First-principles data

Calculations on CoIrRuW (space group Pmmm) (+0.75% uniaxial strain along [100]) with revPBE yield a DOS within ~0.2 eV of EF of 0.518 states/eV per atom and a mean carrier speed at the Fermi energy of 4.738 10⁵ m/s.
Calculations on WVAs2Cl2 (space group P-6m2) (at 4 GPa) with r²SCAN+rVV10 yield a DOS within ~0.2 eV of EF of 0.550 states/eV per atom.
With LDA, we obtain for Pt2CdCoO4 (space group P2/m) (remark: doubtful: the average over energy may be far from the value at the Fermi level itself, and can even change the other way) a DOS within ~0.2 eV of EF of 0.584 states/eV per atom.
Calculations on rock-salt AlP (space group Fm-3m) with r2SCAN yield a DOS within ~0.2 eV of EF of 0.281 states/eV per atom, a mean carrier speed at the Fermi energy of 6.437 10⁵ m/s, an isotropic shear modulus μ (Hill approximation) of 55.68 GPa, a Young's modulus (Voigt–Reuss–Hill average) of 143.0 GPa, a relative energy vs. the sphalerite-type polymorph of 372.5 meV atom⁻¹ and a νH of 0.284.